Calculated properties

* C18H12F4MnN2O6 [P-1], (10-1) surface, ending in H over CN (out of CNF), CH (out of CH2O2F), CH, C, C (out of CH) and 2 H, from the bulk band edges: hybrid DFT (HSE06) valence band maximum below the vacuum level 6.03 eV
* InAl$_2$As$_3$ (101) [Cc, #9], top layer As, then InAl$_2$As, from the bulk band edges: r2SCAN+rVV10 valence band maximum below the vacuum level 5.43 eV
* RbLaF4 [Pnma], (001) surface, ending in Rb over F, from the bulk band edges: hybrid DFT (HSE06) valence band maximum below the vacuum level 7.86 eV
* ordered CuIn$_{0.5}$Ga$_{0.5}$S$_2$ (110) [I$\bar{4}$, #82], top layer CuInS$_2$, then S, from the bulk band edges: hybrid DFT (HSE06) valence band maximum below the vacuum level 5.88 eV
* TeSeO (100) [P2$_1$/m, #11], top layer Se, then O, from the bulk band edges: r2SCAN+rVV10 valence band maximum below the vacuum level 5.81 eV
* Ba2MgMoO6 [Fm-3m], (100) surface, ending in half a plane of Ba over O, from the bulk band edges: DFT (r2SCAN) valence band maximum below the vacuum level 4.26 eV
* příbramite (copper antimony diselenide) [Pnma, #62], (102) surface, top layer Se, then 2 Cu, from the bulk band edges: hybrid DFT (HSE06) valence band maximum below the vacuum level 5.23 eV; vs experiment: CuSbSe2 (Pnma): ionisation energy 4.88 eV (hydrazine solution-processed film)
* Ca$_2$Sb$_2$S$_5$ (10$\bar{1}$) [P2$_1$/c, #14], top layer Sb$_2$S, then S, from the bulk band edges: r2SCAN+rVV10 valence band maximum below the vacuum level 5.53 eV
* hexagonal YGaO3 [P63cm], (21-30) surface, ending in half a plane of O over 0.5 Ga (out of YGaO), half a plane of O, YGa0.5O2 (out of YGaO3) and YGaO3, from the bulk band edges: DFT (r2SCAN) valence band maximum below the vacuum level 6.23 eV
* GaVO4 [C2/m], (20-1) surface, ending in O over V and O, from the bulk band edges: DFT (r2SCAN) valence band maximum below the vacuum level 6.84 eV
* Pd2US4 [I41/a], (001) surface, ending in half a plane of Pd over 2 S, from the bulk band edges: DFT (r2SCAN) valence band maximum below the vacuum level 6.11 eV
* La$_2$Zn$_2$O$_5$ (010) [Pnma, #62], top layer ZnO, then O, from the bulk band edges: DFT (r2SCAN) valence band maximum below the vacuum level 4.67 eV